DFT results

1. amorphous InGaZnO4, O atom (bonded to 2 Ga and 2 Zn; 3.61 Å from the defect) at interstitial H (charge -1; as a hydroxyl; nearest metals Ga at 2.3 Å, Ga at 2.4 Å, Ga at 2.7 Å, Zn at 2.7 Å and Zn at 2.7 Å): HSE06 on r²SCAN geometries (remark: such values missed their lab check; a learned potential made the glass; the structure isn't a minimum in HSE06; it may ionize in a larger cell; metals trap two of the electrons, and in HSE06 such forms are almost never as stable as charge +1; includes a lasting rearrangement of the glass; the sign means little, as η is near 1) quadrupole coupling C_Q of ¹⁷O -3.38 MHz
2. amorphous InZnO_x (In/Zn = 1/1), O atom (bonded to 1 In and 2 Zn; 3.50 Å from the defect) at interstitial H (charge -1; as H on metal; nearest metals Zn at 1.7 Å, In at 1.8 Å, In at 3.1 Å, Zn at 3.1 Å and In at 3.3 Å): r2SCAN (remark: such values missed their lab check; a learned potential made the glass; usually not the lowest form at this charge; includes a lasting rearrangement of the glass) quadrupole coupling C_Q of ¹⁷O 4.28 MHz, field-gradient asymmetry η 0.80
3. amorphous oxide with a metal composition of In:Ga:Zn = 1:3:2, O atom (bonded to 2 In, 1 Ga and 1 Zn; 2.54 Å from the defect) at interstitial H (charge +1; as a hydroxyl; nearest metals Ga at 2.5 Å, Zn at 2.6 Å, Zn at 2.6 Å, Zn at 2.7 Å and Zn at 2.7 Å): HSE06 on r²SCAN geometries (remark: such values missed their lab check; a learned potential made the glass) quadrupole coupling C_Q of ¹⁷O -3.26 MHz
4. amorphous In-Ga-Zn oxide (In:Ga:Zn = 3:1:2), O atom (bonded to 2 In and 1 Zn; to 1 In, 1 Ga and 1 Zn without the defect; 2.08 Å from the defect) at interstitial H (charge -1; as a hydroxyl; nearest metals Ga at 2.3 Å, In at 2.7 Å, In at 2.7 Å, Zn at 3.1 Å and In at 3.2 Å): r2SCAN (remark: such values missed their lab check; a learned potential made the glass; metals trap two of the electrons, and in HSE06 such forms are almost never as stable as charge +1; includes a lasting rearrangement of the glass) quadrupole coupling C_Q of ¹⁷O 4.43 MHz, field-gradient asymmetry η 0.41
5. amorphous oxide with a metal composition of In:Ga:Zn = 1:1:2, O atom (bonded to 1 In, 1 Ga and 1 Zn at 1.83 to 2.07 Å), quenched structure 3, no defects: LAK on r²SCAN geometries (remark: such values missed their lab check; a learned potential made the glass) quadrupole coupling C_Q of ¹⁷O 4.92 MHz